DFT results

Compound  Symmetry  Case  Theory  Remark  Result
In4S3 (indium sulfide)  Pnnm, #58  -  r2SCAN+rVV10  -  average volume per atom 25.3 Å^3/atom
Ca2MnF6 (calcium manganese fluoride)  P-3m1, #164  -  r2SCAN+U  -  magnetic moment per atom 0.00 μB/atom
LaRh6Sb4 (lanthanum rhodium antimonide)  P-6m2, #187  (0001) surface  RPA, on RPBE's structures  -  CO adsorption energy E_ads calculated within the random-phase approximation (RPA) -2.05 eV
Nb2NiSe5  Cmcm  -  r2SCAN+rVV10  -  calculated band-gap energy 0.00 eV
Ti6Co7Ga16  I4/mmm  (100) surface  DFT (r2SCAN)  -  specific surface energy 1.49 J/m^2
ZnGa4P4S  R3m  -  DFT (r2SCAN)  -  density ρ 4.12 g/cm3; formation energy ΔEcp relative to the most competing phases 15 meV atom⁻¹; cohesive energy Ec 3.53 eV/atom
potassium sulfite  P-3m1, #164  -  G0W0 with the Bethe-Salpeter equation (from r2SCAN)  -  calculated Eg^opt (G0W0+BSE) 6.20 eV; lowest zero-momentum exciton energy EX (G0W0/BSE) 6.22 eV; calculated Eb of the optical-gap exciton 2.11 eV
TaNb3V4O20 (tantalum niobium vanadium oxide)  Pm, #6  -  r2SCAN+rVV10  -  magnetic moment per atom 0.00 μB/atom
ScAl7N8 (scandium aluminum nitride)  Cm, #8  (023) surface  DFT (r2SCAN)  -  specific surface energy 2.19 J/m^2
Heusler Ni2NbGa  Fm-3m  (110) surface  RPBE  -  adsorption energy of atomic nitrogen at the GGA-RPBE level -1.77 eV
Hf10In3Sb3 (hafnium indium antimonide)  Fmm2, #42  -  r2SCAN+rVV10  -  surface energy for the energetically favored orientation and termination 1.39 J/m^2; electron work function for the energetically most favorable surface orientation and termination 4.25 eV
intermetallic PdAg40Au15  P1, #1  -  DFT (r2SCAN)  -  heat of formation -0.05 eV/atom
Mg24Zn8Te31Se  R3m, #160  -  HSEsol  -  heat of formation -0.90 eV/atom
intermetallic Mg3Ir2In2  P6_3/mmc, #194  -  DFT (r2SCAN)  -  density ρ 8.74 g/cm3; formation energy ΔEcp relative to the most competing phases 3 meV atom⁻¹; cohesive energy Ec 3.84 eV/atom; density of states at the Fermi level 0.31 per eV per atom
Sr4MnTi3O12 (strontium manganese titanium oxide)  Im-3m, #229  -  hybrid DFT (HSE06)  -  calculated band gap including spin-orbit coupling 3.08 eV
Sc2Ag2Zn15  R-3m  -  DFT (r2SCAN)  -  shear modulus of elasticity 45 GPa; Young's modulus 118 GPa
HgZn2SeS2  Cmc2_1, #36  -  r2SCAN+rVV10  -  density ρ 5.92 g/cm3; formation energy ΔEcp relative to the most competing phases 47 meV atom⁻¹; cohesive energy Ec 2.83 eV/atom
Zr4ZnO2 (zirconium zinc oxide)  Cmcm, #63  -  DFT (r2SCAN)  -  average volume per atom 15.5 Å^3/atom
MgV3O9 (magnesium vanadium oxide)  C2/c, #15  -  DFT (r2SCAN)  the magnetic order is undecided  maximum local magnetic moment 0.32 μ_B; Js 0.06 T; magnetic energy difference ΔE = E_other − EFM (lowest-energy other order) 2 meV per magnetic atom
germanium  -  substitutional Zn atom  the study of a defect (r2SCAN, against HSE06's band edges)  -  E_form (mid-gap Fermi level, growth conditions favoring the defect) 0.67 eV
Hf2AlN MAX phase  -  -  hybrid DFT (HSE06)  -  average volume per atom 15.7 Å^3/atom
W7Mo  R-3m  interstitial O  DFT (r2SCAN)  -  binding energy for single-O insertion -0.49 eV; excess volume of the cell with one added O atom over the pristine cell 9.0 Å3; change in the cell's net magnetic moment due to a single oxygen interstitial 0.00 μ_B
Al4GeTe4  I-4, #82  -  hybrid DFT (HSE06)  -  calculated minimum direct energy gap 2.58 eV; calculated band gap including spin-orbit coupling 1.99 eV
Rh3Te8 (rhodium telluride)  R-3, #148  (10-11) surface  RPBE  -  adsorption energy of atomic hydrogen at the GGA-RPBE level -0.17 eV; adsorption energy of atomic oxygen at the GGA-RPBE level 1.69 eV; RPBE adsorption energy difference E_ads(H) − E_ads(O) -1.86 eV